| crystal | symmetry | method | λ_ep (r2SCAN) |
|---|---|---|---|
| BaCu2As2 | I4/mmm | linear response in r2SCAN | 1.10 |